First-principles data

Calculations on *CHC → *C2 + *H on the Al/Co-terminated CoAl(110) facet with optB88-vdW//rev-vdW-DF2 (remark: the same calculation in rev-vdW-DF2 missed its lab check) yield an activation barrier from the adsorbed reactant of 1.33 eV.
With optB88-vdW//rev-vdW-DF2, we obtain for the reaction SiH3N(CH3)2* → SiH2N(CH3)2* + H* on Si-terminated C54-TiSi2(111) (remark: the same calculation in rev-vdW-DF2 missed its lab check) an activation barrier from the adsorbed reactant of 0.03 eV and an energy of the transition state relative to the gas-phase reactant of -0.92 eV.
Calculations on the reaction CH3C(O)CCHC(CCH)CH(CH)CH2* → CH3C(O)CCHC(CCH)CH(C)CH2* + H* on Ru(10-15) with r²SCAN+rVV10//rev-vdW-DF2 (remark: the same calculation in rev-vdW-DF2 missed its lab check) yield an activation barrier from the adsorbed reactant of 0.42 eV.
With RPBE//rev-vdW-DF2, we obtain for the reaction MoO2(C2H5)F* → MoO2F* + C2H5* on Mo(110) an activation barrier from the adsorbed reactant of 0.40 eV.
With optB88-vdW//rev-vdW-DF2, we obtain for the reaction Al(C2H5)(Cp)* → Al(C2H5)* + (Cp)* on Al-terminated RuAl(100) (remark: the same calculation in rev-vdW-DF2 missed its lab check; the barrier may be too low, as DFT didn't follow the whole path) an activation barrier from the adsorbed reactant of 0.85 eV.
With r²SCAN+rVV10//rev-vdW-DF2, we obtain for CH₃NC(CH₃)NC* dissociation into CH₃CNCH₃* and CN* on the Al/Rh-terminated RhAl(110) surface (remark: the same calculation in rev-vdW-DF2 missed its lab check) an activation barrier from the adsorbed reactant of 0.64 eV.
Calculations on *NiI₂ → *NiI + *I on the Ni/Si-terminated NiSi(111) facet with optB88-vdW//rev-vdW-DF2 (remark: the same calculation in rev-vdW-DF2 missed its lab check) yield an activation barrier from the adsorbed reactant of 0.07 eV.
With r²SCAN+rVV10//rev-vdW-DF2, we obtain for acac ligand loss from AlH(acac)* to give AlH* and acac* on IrAl(110) with Al/Ir termination (acac: acetylacetonate) (remark: the same calculation in rev-vdW-DF2 missed its lab check; a bond is so stretched that an adsorbate may be little more than its pieces; the saddle has no imaginary mode on a rigid slab; the surface itself rearranges; the barrier may be far too high, as the path may not begin at the reactant's lowest pose) an activation barrier from the adsorbed reactant of 2.28 eV.
With r²SCAN+rVV10//rev-vdW-DF2, we obtain for Nb(cyclo[CCHCHCHCH])* → Nb* + cyclo[CCHCHCHCH]* on Si-terminated NbSi₂(101̄2) (remark: the same calculation in rev-vdW-DF2 missed its lab check; the surface itself rearranges; a much lower path may exist; DFT didn't follow the whole path; the saddle is mainly another motion than the bond's breaking) an activation barrier from the adsorbed reactant of 2.89 eV.
Calculations on the reaction C2H4* → 2 CH2* on Al-terminated θ-CuAl2(001) with rev-vdW-DF2 (remark: this method missed its lab check; the surface itself rearranges) yield an activation barrier from the adsorbed reactant of 1.71 eV and an energy of the transition state relative to the gas-phase reactant of 0.52 eV.
Calculations on the reaction SiClCH3* → SiCH3* + Cl* on Si-terminated ZrSi2(021) (axes c < a < b) with optB88-vdW//rev-vdW-DF2 (remark: the same calculation in rev-vdW-DF2 missed its lab check) yield an activation barrier from the adsorbed reactant of 0.35 eV.
With RPBE//rev-vdW-DF2, we obtain for Rh(CH₂CHCH₂)₃* → Rh(CH₂CHCH₂)₂(CH₂CHCH)* + H* on Rh(111) precovered with 5.1 H/nm² (surface cell area 1.57 nm²) (remark: the reactant is unbound in this method, so this means little) an activation barrier from the adsorbed reactant of 0.88 eV.
With RPBE//rev-vdW-DF2, we obtain for the reaction Ti(CH3CH(CH3)O)2(NH)* → Ti(CH3CH(CH3)O)2N* + H* on N/Ti-terminated TiN(100) an activation barrier from the adsorbed reactant of 1.38 eV.
Calculations on the decomposition of surface-bound CH₂NCH to surface-bound CH₂N and CH on silicon-terminated tetragonal MoSi₂(112) with RPBE//rev-vdW-DF2 (remark: the surface itself rearranges) yield an activation barrier from the adsorbed reactant of 1.51 eV.
With optB88-vdW//rev-vdW-DF2, we obtain for the surface reaction AlH(CH₃)₂* → Al(CH₃)₂* + H* on the Al-terminated γ-TiAl(110) surface (remark: the same calculation in rev-vdW-DF2 missed its lab check; further bonds break past the saddle) an activation barrier from the adsorbed reactant of 0.04 eV and an energy of the transition state relative to the gas-phase reactant of -1.45 eV.
Calculations on cleavage of SiH₂N(CH₃)₂* into N(CH₃)₂* and SiH₂* on IrSi(011) terminated by Si (axis convention b < a < c) with optB88-vdW//rev-vdW-DF2 (remark: the same calculation in rev-vdW-DF2 missed its lab check) yield an activation barrier from the adsorbed reactant of 0.51 eV.
With r²SCAN+rVV10//rev-vdW-DF2, we obtain for the splitting of adsorbed SiH₃N(C(CH₃)(NCH₃))(CH₃) into surface-bound SiH₃ and N,N'-dimethylacetamidinate fragments on the NiSi₂(111) face terminated by silicon (Me-amd: N,N'-dimethylacetamidinate) (remark: the same calculation in rev-vdW-DF2 missed its lab check; it probably has a faster way to split) an activation barrier from the adsorbed reactant of 0.35 eV and an energy of the transition state relative to the gas-phase reactant of -0.86 eV.
With optB88-vdW//rev-vdW-DF2, we obtain for *MoO(NH)(OH) → *MoO(NH) + *OH on β-Mo₂N(001) (Mo/N-terminated) (remark: the same calculation in rev-vdW-DF2 missed its lab check; the program warned about an electronic state) an activation barrier from the adsorbed reactant of 0.51 eV.
Calculations on the reaction Ru(tmm)* → Ru* + tmm* on Ru/Si-terminated CsCl-type RuSi(110) (tmm: trimethylenemethane) with rev-vdW-DF2 (remark: this method missed its lab check) yield an activation barrier from the adsorbed reactant of 1.83 eV.
Calculations on the loss of one Cl atom from adsorbed BCl₃ to the Ir(111) surface, leaving BCl₂* and Cl* with RPBE//rev-vdW-DF2 yield an activation barrier from the adsorbed reactant of 0.10 eV and an energy of the transition state relative to the gas-phase reactant of 0.12 eV.
With RPBE//rev-vdW-DF2, we obtain for W(C₂H₅)F₃* dissociation into WF₃* and C₂H₅* on W(110) an activation barrier from the adsorbed reactant of 0.61 eV.
With RPBE//rev-vdW-DF2, we obtain for the reaction cyclo[C(CHCH)CHCHCHCH]* → cyclo[C(CHC)CHCHCHCH]* + H* on Ni(111) an activation barrier from the adsorbed reactant of 0.64 eV.
With RPBE//rev-vdW-DF2, we obtain for *CH₂CH → *CH₂C + *H on the Al/Ni-terminated NiAl(110) facet an activation barrier from the adsorbed reactant of 0.55 eV.
Calculations on the reaction CHCHCHCCH* → CHCHCHC* + CH* on Si-terminated CoSi2(111) with r²SCAN+rVV10//rev-vdW-DF2 (remark: the same calculation in rev-vdW-DF2 missed its lab check; the surface itself rearranges) yield an activation barrier from the adsorbed reactant of 2.32 eV.